GeSi₂N₄ [P2₁/m, no. 11], (010)-oriented surface, d_slab = 4.4 Å by PBE+D3(BJ) -> ionization energy 5.9 eV
GaInS₂ [R3m, no. 160], 2D slab, 2 layers thick by LDA (remark: doubtful) -> ionization energy 6.4 eV
SnLi₂N₂ [P3̄m1, no. 164], (112̄0)-oriented surface, d_slab = 4.9 Å by HSE06 -> ionization energy 4.9 eV
beta-Si₃N₄, (0001)-oriented surface, d_slab = 4.4 Å by PBE -> ionization energy 5.9 eV
rutile ZnF₂, (001)-oriented surface, d_slab = 6.3 Å by HSE06@PBE -> ionization energy 10.3 eV
WSe2, neutral Se vacancy in a sheet, 36-atom cell by PBEsol -> ionization energy 5.2 eV
Ge₂STe [Cm, no. 8], (010)-oriented surface, d_slab = 4.0 Å by HSE06@PBE -> ionization energy 5.2 eV
WSeTe [P-3m1], sheet, 2 layers by PBE -> ionization energy 5.1 eV